Task: estimate the r²SCAN molecular dynamics result for the recoil ejection of WO from the surface of bare monoclinic WO₃(001) slab (WO launched outward along the surface normal with 13.67 eV, all its atoms at one velocity, 5 W-O surface bonds, W 1.65 Å below the highest atom, 1.08 nm² cell at 0 K, single run, the outgoing fragment being the kicked atoms with any ligands still hanging on, minus any that broke away) (remark: may be off, as the trajectory didn't conserve energy well).
Answer: kinetic energy of the departing fragment along the surface normal at t = 179.51 fs 1.43 eV, kinetic energy of the departing fragment along the surface normal at t = 218.5 fs 1.74 eV, kinetic energy of the departing fragment along the surface normal at t = 260.5 fs 1.07 eV, kinetic energy of the departing fragment along the surface normal at t = 311.5 fs 1.14 eV and kinetic energy of the departing fragment along the surface normal at t = 356.5 fs 1.14 eV

Q: What does r²SCAN molecular dynamics give for the recoil ejection of F from the surface of initially bare cubic TaN(100), then modified (N replaced by 3 F: 1.3 per nm²) (6.3 eV primary knock-on atom F in the topmost position, 1 F–Ta bond to the slab, directed along the normal toward vacuum, 0.77 nm² cell, 0 K, one simulation) (remark: the fragment may still share charge with the slab where its flight was stopped)?
A: The highest force resisting the escape of F from the surface is 3.35 eV/Å, the outward z-displacement of F at max. force is 0.54 Å, the zenith angle of the direction of travel as the ejected F clears the surface is 2 degrees, the tangential kinetic energy of the fluorine atom as it breaks free of the surface is 0.00 eV, the E_kin of the slab at the instant the ejected F clears the surface is 0.06 eV and the greatest atomic displacement in the substrate at the instant the recoiling F escapes is 0.22 Å.

Q: What does transition-state theory on rev-vdW-DF2//r²SCAN+rVV10 give for the reaction O-Co(C5H5)* + HCOOH → O-Co(O2CH)* + CpH (co-reactant's ligand exchange; following O-H* + CoCp2 → O-Co(C5H5)* + CpH; the grafted Co is bonded to one O and one OH of the surface) on α-cristobalite SiO₂(101) surface with a single-silanol density of 4.9 nm⁻² (A = 1.63 nm² per surface cell) (remark: r2SCAN+rVV10 missed its lab check on barriers; a lower path may exist; a spin crossing wasn't calculated; its electronic state is in doubt; the products lie above the transition state; the reference surface isn't in its lowest form)?
A: The log10 k (s⁻¹) for barrier crossing from the adsorbed state, 400 °C is 5.7.

Q: What does RPBE//rev-vdW-DF2 give for HCOOH* → COOH* + H* on Rh(211) precovered with 9.4 CO/nm² (in-plane cell area 1.07 nm²) (remark: the barrier may be too high, as the path starts above the reactants' lowest state; the reactant is unbound in this method, so this means little)?
A: The activation energy from the adsorbed reactant is 1.22 eV.

Task: estimate the PBEsol (partly with r²SCAN force constants) + T-matrix result for interstitial As in bixbyite In2O3 (space group Ia-3) (charge +3) (remark: not checked against measurements; the defect's scattering is probably a little low; a charged defect's resonance can depend on the cell's size; rough, as an atom is too loosely held to be harmonic).
Answer: ν_res, lowest resonant scattering frequency of phonons, sharp or broad, from phase shifts 0.83 THz

Task: estimate the rev-vdW-DF2 with HSE06 band edges result for a palladium interstitial defect (Pdᵢ) in alpha-Sb₂Te₃ (chemical potentials referenced to the elemental phases) (remark: an unsure finite-size correction; a lower state may be missing; not checked against measurements).
Answer: defect formation energy with E_F halfway between the VBM and CBM 0.16 eV and ground-state defect charge for E_F − E_V = E_g/2 0.00 e

Q: What does ωB97X-D3(BJ) give for the reactant complex of the gas-phase protolysis MoH2(EtCp)2 + HCl → MoH2(EtCp)Cl + EtCpH (singlet; EtCpH: 1-ethylcyclopentadiene)?
A: The d(H–C) for the bond formed by the reaction is 2.76 Å and the Mayer bond order of the new H–C bond made by the reaction is 0.00.

Q: What does HSE06 give for S on N's site next to Ti on Al's site in wurtzite AlN (space group P63mc) (in its lowest form at each charge) (remark: not checked against measurements)?
A: The lowest of the three principal elastic dipole components, charge +1, Fermi level pinned to the VBM (positive = lattice dilation) is 19.7 eV, the second-largest principal value of the elastic dipole tensor P_ij at q = +1 with the Fermi level at the valence band edge (positive sign for expansion) is 21.0 eV and the largest eigenvalue of the defect force-dipole tensor at charge +1, with the Fermi level at the valence band edge (positive when the defect expands the lattice) is 21.8 eV.

Q: What does B3LYP-D4/C-PCM with no outer waters give for aqueous-phase [Mn(H₂PO₄)(OH)(H₂O)₄]+ (octahedral, quintet, ligand bound by 1 phosphoryl O, protonated at phosphoryl O ×2; ligand, in any protonation state: phosphate)?
A: The highest harmonic vibrational frequency is 3823 cm-1.

Task: estimate the HSE06 result for trivalent Si center back-bonded to two Si atoms and one O atom near the Si(001)/SiO₂ interface (1.2 Å into the Si from interface 1, total charge 0, reaction: Si-F + H2O → Si-OH + HF) (remark: one path at one site in one model; an end point may not be fully relaxed; not checked against measurements).
Answer: E_IS − [E(neutral passivated site) + E(H₂O, gas)] -0.33 eV, transition state (TS) energy with the non-interacting neutral passivated defect and H₂O gas molecule as the reference 1.29 eV and energy of the final state with respect to the neutral passivated site alone and a free H₂O molecule 0.16 eV

Q: What does r2SCAN give for a Zn atom (bonded to 4 O; 3.75 Å from the defect) at interstitial H (charge +1; as a hydroxyl; nearest metals Zn at 2.4 Å, Zn at 2.5 Å, Zn at 2.5 Å, Zn at 2.6 Å and Zn at 2.6 Å) in amorphous Ga-Zn oxide (Ga:Zn = 1:5) (remark: such values missed their lab check; a learned potential made the glass)?
A: The ⁶⁷Zn quadrupole coupling constant (C_Q) is 19.9 MHz and the electric field gradient asymmetry parameter is 0.84.

Task: estimate the r2SCAN result for lithium- and phosphorus-codoped wurtzite GaN, with 12.5% and 12.5% of cation sites occupied, respectively (fully relaxed, one Ga₃₆Li₆P₆N₄₈ SQS, lowest unconstrained polarization switching pathway found for 48 f.u.) (remark: not checked against measurements).
Answer: transition-state energy for polarization switching, relative to the initial polar state 82.9 meV per formula unit